Compound & Functional & Compression modulus [GPa] \\
\hline
L12 Rh$_{3}$Zr & rev-vdW-DF2 & 225 \\